With GGA-PBEsol, we obtain for the (20-3) surface of Hf3C2O (space group C2/m) a surface energy per unit area of 2.05 J/m2. With r²SCAN, we obtain for the (1 0 1) face of calcium platinum silicide (CaPt₄Si₂) (space group Pnma, orthorhombic) a surface energy per unit area of 1.17 J/m2.